Simulation summary

crystal & space group & method & remark & formation energy per atom [eV/atom] \\
\hline
CdSnZn2Te4 & #12 & BLYP & doubtful: it includes the strain energy of another functional's geometry & -0.2 \\
Co7Al & #225 & HSE06 & - & -0.3 \\
Mg4P6As12S & #217 & LDA & doubtful: it includes the strain energy of another functional's geometry & 0.1 \\
TiV2Sb & #131 & PBEsol & - & -0.3 \\
CaLaAsTe & R3m & LDA & - & -1.6 \\
KBa2InBr6 & #146 & r2SCAN & - & -2.1 \\
Sc2AgGa3 & #156 & PET-OMat-S (machine-learned potential) & - & -0.5 \\
Ti4S3Se3Te2 & P3m1 & rVV10 & - & -1.1 \\